First-principles data

Task: estimate the HSE06+D3(BJ)//r²SCAN+rVV10 result for a 2-atom Ir cluster on bare α-MoO3(010) (lowest form found, unreacted with the surface) (remark: the same calculation in r2SCAN+rVV10 missed its lab check; the program warned about an electronic state).
Answer: cluster binding energy per atom vs. separated adatoms on the surface (positive = bound) 0.09 eV, energy cost of splitting off one atom as an isolated adatom 0.18 eV and binding energy per atom relative to free atoms (positive = bound) 3.97 eV